| Formula | Symmetry | Case | Method | Remark | Result |
|---|---|---|---|---|---|
| CrMnSi2 | Pmn21 | on the lattice of TiMnSi2 | DFT-LDA | doubtful | density of states within about 0.2 eV of the Fermi level 0.823 states/eV per atom; spin polarisation near the Fermi level -1.03 % |
| SiSn | P$\bar{3}$m1 | - | MS2 | - | density of states within about 0.2 eV of the Fermi level 0.242 states/eV per atom |
| Si$_{5}$CGe$_{4}$ | I$\bar{4}$m2 | +2% (001) biaxial strain | vdW-DF-C09 | doubtful | density of states within about 0.2 eV of the Fermi level 0.070 states/eV per atom |
| intermetallic Mn$_{2}$NiZn | P4/mmm | uniaxial strain ε = -1% along [100] | GGA-PBEsol | - | density of states within about 0.2 eV of the Fermi level 0.722 states/eV per atom; mean Fermi velocity 3.247 10⁵ m/s; spin polarisation near the Fermi level -45.16 %; largest spin moment on one atom 3.328 μB; energy relative to the unstrained cell 0.309 meV/atom; uniaxial stress, positive in tension -0.608 GPa |